DFT results

| Crystal | Space group | System | Method | Remark | Frequency of the lowest phonon-scattering resonance, sharp or broad, determined from scattering phase shifts [THz] |
|---|---|---|---|---|---|
| AlSb | - | Ta replacing Al, uncharged, 2 unpaired e⁻ | PBEsol (partly with r²SCAN force constants) + T-matrix | not checked against measurements; leaves out scattering by the defect's spin or reorientation | 1.3 |
| alpha-Al2O3 | R-3c | interstitial H, charge +1 | PBEsol (partly with r²SCAN force constants) + T-matrix | not checked against measurements; the defect's scattering is probably a little low; a charged defect's resonance can depend on the cell's size | 8.7 |
| GaInZnO4 | R3m | Pb replacing In, ordered structure, +1 charge state | HSE06 (partly with r²SCAN force constants) + T-matrix | not checked against measurements; the defect's scattering is probably a little low; a charged defect's resonance can depend on the cell's size; the real, disordered material conducts heat much less well | 2.3 |
| wurtzite BeO | P63mc | Si on Be's site, charge +2 | r²SCAN + T-matrix | not checked against measurements; the defect's scattering is probably a little low; a charged defect's resonance can depend on the cell's size | 9.7 |
| diamond-cubic Ge | Fd-3m | Pb on Ge's site, neutral | HSE06 (partly with r²SCAN force constants) + T-matrix | not checked against measurements | 1.6 |
| 3C-SiC | F-43m | Rh replacing C, defect charge of +1 | HSE06 (partly with r²SCAN force constants) + T-matrix | not checked against measurements; the defect's scattering is probably a little low; a charged defect's resonance can depend on the cell's size; from a small supercell, whose images affect the defect strongly | 2.8 |
| beta-Si3N4 | P63/m | Al on Si's site, neutral, 1 unpaired electron | r²SCAN + T-matrix | not checked against measurements; leaves out scattering by the defect's spin or reorientation; this method makes the pure crystal's conductivity far too high; sensitive to a small gap between the defect's levels | 10 |
| InAs | - | P replacing As, neutral charge state | r²SCAN + T-matrix | not checked against measurements; the host's gap nearly or wholly closes in this functional | 2.3 |
| BN | F-43m | Y replacing B, neutral charge state | r²SCAN + T-matrix | not checked against measurements | 4.5 |
| C | Fd-3m | Na substitutional, uncharged, 3 unpaired e⁻ | HSE06 (partly with r²SCAN force constants) + T-matrix | not checked against measurements; leaves out scattering by the defect's spin or reorientation; from a small supercell, whose images affect the defect strongly; rough, as an atom is too loosely held to be harmonic | 2.4 |
| MgO | - | Bi replacing Mg, defect charge of +1 | HSE06 (partly with r²SCAN force constants) + T-matrix | not checked against measurements; the defect's scattering is probably a little low; a charged defect's resonance can depend on the cell's size | 3.4 |
| c-In2O3 | - | Mg replacing In, indium site of C2 point symmetry, defect with charge -1 e | HSE06 (partly with r²SCAN force constants) + T-matrix | not checked against measurements; the defect's scattering is probably a little low; a charged defect's resonance can depend on the cell's size | 4.0 |